Simulation summary

r2SCAN predicts that a (010) film of SrWO4 (roughly 12 angstroms thick, using the ordered phase's crystallographic axes) has an electron affinity χ of 2.73 eV.
HSEsol predicts that the (100) facet of MgSO4 in No. 82 (5.2 Å thick layer) has an electron affinity χ of 2.16 eV.
HSE06 gives the (001) facet of Sr2NbN3 in No. 15 (6.2 Å thick layer) an electron affinity χ of 1.92 eV.
HISS gives the (001) facet of MgSnSi2O6 in No. 15 (5.1 Å thick layer) an electron affinity χ of 1.94 eV.
PBEsol+D3(BJ) gives a sheet of InSiTeS2 an electron affinity χ of 4.36 eV.
SCAN gives the (100) facet of CaAl2Se4 in No. 97 (14.9 Å thick layer) an electron affinity χ of 3.14 eV.
HISS predicts that the (001) facet of CaSe2O5 in No. 15 (10.7 Å thick layer) has an electron affinity χ of 2.28 eV.
r²SCAN+D3(BJ)-ATM predicts that the (010) facet of MgZnS2 in No. 62 (7.3 Å thick layer) (remark: doubtful: the cells may differ in a second way, such as a distortion that only some of them made, so their differences needn't come from the stated change) has an electron affinity χ of 3.03 eV.